Simulation summary

monoclinic Ge₂ScSbTe₅ (space group Cm), (010) face, 8.9 Å slab by r2SCAN (remark: doubtful: it includes the strain energy of another functional's geometry) -> surface energy per unit area 0.22 J/m²